{"compound": "YAu3", "space_group": "Pmmn", "system": "(010) surface", "method": "r²SCAN", "electron work function [eV]": 4.1}
{"compound": "Fe2Pt", "space_group": "I4/mmm", "system": "(110) surface", "method": "r²SCAN", "electron work function [eV]": 4.8}